Computed values

Mn on the Ni site at the Σ11 (113)[1-10] symmetric tilt grain boundary in fluorite NiSi₂, 0.72 nm² per solute atom | RPBE (remark: not checked against measurements) | energy change on moving the solute from a substitutional site in bulk NiSi₂ to the most stable segregation site: 0.34 eV
Si-terminated NiSi₂(111)/Si-terminated 3C-SiC(111) coincidence interface with Cl on the Ni site, solute coverage 1 atom per 1.13 nm², 9:13 coincidence cell, 13.9° rotation, SiC strained 2.9% and 2.9% | RPBE (remark: not checked against measurements; an idealized interface, with no sites tried inside the SiC; the solute relaxes over 1 Å off that site) | energy change on moving the solute from a substitutional site in bulk NiSi₂ to the most stable segregation site: -2.49 eV
Si substituting for Ni at the coincidence interface of Si-terminated NiSi2(111) with O-terminated α-quartz SiO2(0001), interface supercell with 7:4 surface cells, twist 19.1°, SiO₂ strain components 2.4% and 2.4%, 1 antisite atom per 0.88 nm² | RPBE (remark: not checked against measurements; an idealized interface, with no sites tried inside the SiO2; the partner has distorted) | energy change on moving the solute from a substitutional site in bulk NiSi₂ to the most stable segregation site: -0.74 eV